Simulation summary

DFT (PBE) gives a sheet of FeBr2 a softest optical mode frequency at q = 0 (negative if unstable) of 84.82 cm^-1.